Simulation summary

crystal & case & method & remark & kinetic energy of the scattered Xe [eV] & kinetic energy of reflected xenon normalised to its impact energy (E/E$_{0}$) [%] & angle between the outgoing direction of the reflected Xe and the surface normal [°] & scattering angle of reflected Xe relative to the incident direction [°] \\
\hline
uncovered Pt(111) substrate & one impact of a neutral 6.8 eV Xe atom, incident at 30° from the normal, on a line that passes 1.91 Å from Pt at the top and 0.58 Å from Pt at the top, slab at 0 K & r2SCAN molecular dynamics & not checked against measurements; one trajectory, not a mean & 2.20 & 32.4 & 33 & 118 \\